Calculated properties

| crystal | space group | case | theory | wavenumber of the lowest-lying optical phonon at the Brillouin zone centre (negative if imaginary) [cm-1] |
|---|---|---|---|---|
| Hf2Co3Pt3B2 | P4mm | - | MACE-MPA-0 (machine-learned potential) | -27.33 |
| SnS | Pnma | - | PBEsol | 39.11 |
| RuNiSi | F-43m | - | PBE | 208.8 |
| IrPt2CuAl2 | P-4m2 | - | MACE-MPA-0 (machine-learned potential) | -83.05 |
| hexagonal K3Bi | P63/mmc | on the lattice of K3Sb | CHGNet 0.3.0+D3(BJ) (machine-learned potential) | 27.73 |
| InGa3Te2Se2 | P3m1 | under biaxial strain of -0.8% in the (0001) plane | SevenNet-0+D3(BJ) (machine-learned potential) | 14.84 |
| TiSnS3Te | P3m1 | - | LDA | 28.22 |
| pretulite (scandium phosphate) | - | - | PBE | 126.3 |